Computed values

1. Pt(MeCp)Me3 adsorbed on θ-TaN(0001), with a full layer of NH in the places of the next N, molecularly adsorbed at 1.12 per nm²: r2SCAN+rVV10 (remark: an idealized termination) shortest non-bonded adsorbate H to surface Ta distance 3.23 Å